First-principles data

Calculations on Zn3In2F8 (C2/m) with r2SCAN+rVV10 yield a number of electrons in occupied 3d states per Zn atom of 10, a VBM-referenced center of mass of the occupied Zn 3d partial DOS of -5.19 eV, a number of electrons in occupied 5s states per In atom of 1.8, a VBM-referenced center of mass of the occupied In 5s partial DOS of -1.48 eV, a number of electrons in occupied 5p states per In atom of 0.5 and a VBM-referenced center of mass of the occupied In 5p partial DOS of -3.22 eV. With r2SCAN+rVV10, we obtain for La2NiCuBi4 (P-4m2) an avg. Bader charge (La) of 1.45 e, an avg. Bader charge (Ni) of -0.37 e, an avg. Bader charge (Cu) of -0.19 e and an avg. Bader charge (Bi) of -0.59 e. Calculations on Ge2B2O5 (P1) with r2SCAN yield a number of electrons in occupied 4s states per Ge atom of 1.6, a VBM-referenced center of mass of the occupied Ge 4s partial DOS of -4.63 eV, a number of electrons in occupied 4p states per Ge atom of 1.2, a VBM-referenced center of mass of the occupied Ge 4p partial DOS of -3.25 eV, a number of electrons in occupied 2p states per B atom of 1.1 and a VBM-referenced center of mass of the occupied B 2p partial DOS of -6.52 eV. With r2SCAN, we obtain for Sc2NbRu5B2 (P4/mbm) a principal component of the electric field gradient at the scandium site of 2.08 ×10²¹ V/m², an EFG asymmetry parameter η at the Sc site of 0.67, a Sc quadrupolar coupling constant CQ (absolute value) of 11.1 MHz, a frequency of the uppermost Sc NQR line of 2.26 MHz, a principal component of the electric field gradient at the niobium site of -4.32 ×10²¹ V/m² and an EFG asymmetry parameter η at the Nb site of 0.00. With r2SCAN, we obtain for Nd3Ni13B2 (P6/mmm) a Nd 5d partial density of states at the Fermi level per eV per Nd atom of 0.29, a Ni 3d partial density of states at the Fermi level per eV per Ni atom of 0.51 and a B 2p partial density of states at the Fermi level per eV per B atom of 0.18. With r2SCAN, we obtain for TiV2AuN (P4/mmm) a ΔHf of -0.92 eV per atom. With r2SCAN+rVV10, we obtain for BaMg2BiSb (P3m1) a minimum Mg–Sb interatomic distance of 2.89 Å, a minimum Mg–Bi interatomic distance of 2.94 Å and a minimum Ba–Sb interatomic distance of 3.53 Å. Calculations on NaLi2CuH4 (I-42m) with r2SCAN yield a minimum Cu–H interatomic distance of 1.62 Å, a minimum Li–H interatomic distance of 1.91 Å and a minimum Na–H interatomic distance of 2.26 Å.